| crystal | symmetry | functional | result |
|---|---|---|---|
| Al4P2S3 | P-6m2 | PET-OMAD-S (machine-learned potential) | elastic stiffness coefficient c44 6.04 GPa |
| CaAlAs | P3m1, #156 | PET-MAD-S 1.6 (machine-learned potential) | elastic stiffness coefficient c44 37.29 GPa; isotropic Poisson ratio (VRH) 0.245; polycrystalline longitudinal sound velocity 5.330 km/s; aggregate shear-wave velocity V_S 3.096 km/s; θ_D from elastic constants 352.9 K |
| Sc2AlN3 | I4/mmm, #139 | MACE-MPA-0 (machine-learned potential) | elastic stiffness coefficient c44 164.4 GPa |
| Co3V2Si4 | P-3m1, #164 | PET-OMat-S (machine-learned potential) | elastic stiffness coefficient c44 58.16 GPa; isotropic Poisson ratio (VRH) 0.334 |